Simulation summary

When SrHgHf2O6 in R32 is calculated with G0W0@r2SCAN (with r2SCAN's spin-orbit coupling added), the calculated least direct gap by G0W0 with spin-orbit coupling is 3.41 eV and the calculated excess of the least direct gap over the band gap by G0W0 with spin-orbit coupling is 0.00 eV.

We ran r2SCAN on MgBeSi in P4/nmm and found that its shear modulus is 40 GPa and its Young's modulus is 104 GPa.

When LiI in P6$_{3}$mc is calculated with HSE06, the magnetic moment is 0.00 μB/atom.

When CeAl2Si2 in P-3m1 is calculated with r2SCAN, the volume is 21.2 Å³/atom.

We ran HSE06 on Ba$_{2}$InO$_{3}$Cl in P4/nmm and found that its calculated band gap is 3.48 eV.

When CaZnSi2P4 in Pc is calculated with r2SCAN, the magnetic moment is 0.00 μB/atom.

We ran r2SCAN+U+rVV10 on NiMn6Cl14 in P-3 and found that its largest atomic moment is 4.47 μB, its magnetisation is 0.71 T and its lead of parallel spins over the best other order is -21 meV per magnetic atom.

When NiFeVO$_{4}$ in Imma is calculated with r2SCAN, the magnetic moment is 0.14 μB/atom. Experiment gives NiFeVO4 (spinel, Fd-3m) a saturation moment per atom of 0.1 μB (0 K).

We ran r2SCAN on EuPdIn$_{2}$ in Cmcm and found that its density is 8.60 g/cm³, its energy above competing phases is -39 meV/atom, its cohesive energy is 3.49 eV/atom and its states at Fermi level is 0.58 per eV per atom.

When Cu2TiTe3 in C2/m is calculated with PBE, the formation energy is -0.41 eV/atom.

We ran r2SCAN on Fe$_{2}$Se$_{3}$ in Cc and found that its calculated least direct gap is 0.92 eV.

When K$_{4}$MnO$_{3}$I$_{2}$ in C2/m is calculated with r2SCAN+rVV10, the density is 2.75 g/cm³, the energy above competing phases is 66 meV/atom and the cohesive energy is 3.67 eV/atom.

When Sr3EuN2Cl2 in Cm, monoclinic is calculated with r2SCAN, the volume is 22.6 Å³/atom.

We ran r2SCAN on K$_{2}$CuP in Cmcm and found that its magnetic moment is 0.00 μB/atom.

When BaBi$_{2}$Ta$_{2}$O$_{9}$ in I4/mmm is calculated with HSE06, the magnetic moment is 0.00 μB/atom.

We ran HSE06 on KBiF4 in I41/amd, tetragonal and found that its calculated least direct gap is 6.22 eV.